DFT results

compound & symmetry & case & functional & remark & result \\
\hline
nickel monoselenide (NiSe) & - & film with its surfaces parallel to the (110) planes, thickness of about 9 Å, with substitution of the outermost Se by Te & HSE06 & - & work function 4.67 eV \\
ZrMn2Pd9 & P4/mmm & Zn substituting for Pd (site 4 of 4), 1 in 18 & BEEF-vdW & - & density of states within about 0.4 eV of the Fermi level 0.535 states/eV per atom; spin polarisation near the Fermi level 13.76 %; net spin moment of the cell 16.89 μB; largest spin moment on one atom 3.908 μB \\
U4ReOsAl6 & P-3m1 & (10-10) surface, 13.6 Å film & r2SCAN & doubtful: it includes the strain energy of another functional's geometry & surface energy 1.94 J/m² \\
AlIn4As2Sb3 & Cm & - & GW (G0W0 from HSE06) & - & calculated band gap 0.65 eV \\
Cu3NbSeTe3 & R3m & Bi substituting for Se, 1 in 4 & r2SCAN & - & substitution energy 2.37 eV \\
Ga4TeSeS2 & Pm, no. 6 & freestanding sheet, 2-layer & PET-OMat-S+D3(BJ) (machine-learned potential) & - & cleavage energy 0.28 J/m² \\
PbSe2 & Pa-3 & (110) surface, 10.1 Å film & HSE06 & - & calculated smallest direct gap 1.563 eV \\
Hf3VFe8 & R3m & neutral Hf vacancy (next to 12 Fe, 1 Hf and 3 V), 36-atom cell, from the pure elements & PBEsol & doubtful & formation energy 3.67 eV \\
W4ReS9Te & Cm, no. 8 & - & r2SCAN+D3(BJ) & - & formation energy -0.77 eV per atom \\
SbSeCl & - & freestanding sheet & HSE06 & doubtful & electron affinity 4.38 eV \\
(110)-oriented L21 NbCo2Al surface & - & 8.3-Å-thick slab & SOGGA & - & density of states within about 0.2 eV of the Fermi level 0.833 states/eV per atom; spin polarisation near the Fermi level 9.28 %; largest spin moment on one atom 0.476 μB \\
In4Bi3Sb & I4mm, no. 107 & - & HSE06 & - & density of states within about 0.4 eV of the Fermi level 0.269 states/eV per atom \\